First-principles data

With r2SCAN on r2SCAN+rVV10 geometries, we obtain for a vacuum-separated Hf0.5Zr0.5O2 (011) slab containing 4 cation planes and constructed from the non-centrosymmetric orthorhombic structure (space group Pca2_1) (polar axis c, Hf and Zr in alternate planes, with 3 H2O taken up on each face and 1 × (H⁺ taken off on the positive face and H⁺ added on the negative face) per 37 Å² cell) (remark: not checked against measurements; sensitive to the arrangement of H) a vacuum level at the polarization's positive face minus that at its negative face of 0.84 eV.